Formula	Symmetry	Theory	Remark	Energy of mixing from In2AlAsSb2 and Ga2AlAsSb2 in the F222 structure [meV/atom]
InGaAlAsSb$_{2}$	C222, no. 21	DFT (PBEsol)	doubtful: the cell and its end members may not have kept one structure	9.791